First-principles data

Formula	Space group	Functional	Largest atomic moment [μB]	Magnetisation [T]	Size of the spin polarisation at Fermi level [%]	Lead of parallel spins over the best other order [meV per magnetic atom]
Y₆MnTe₂	P6̄2m, no. 189	r2SCAN	3.65	0.03	19	39